r²SCAN+rVV10 and r²SCAN gives AgAlSe₄Si in I4̄ a wavenumber of the most intense infrared band of 347 cm-1, a maximum IR mode intensity of 760 km/mol, a total infrared intensity of 2054 km/mol and a highest LO frequency of the IR-active modes of 447 cm-1.
r²SCAN predicts that Ba₃O₄Zn in R3̄c has a wavenumber of the most intense infrared band of 211 cm-1, a maximum IR mode intensity of 1633 km/mol, a total infrared intensity of 4873 km/mol and a highest LO frequency of the IR-active modes of 590 cm-1.